When CFKO3Zn [P-6m2] is calculated with PBE+D3, the theoretical lowest direct bandgap is 1.275 eV.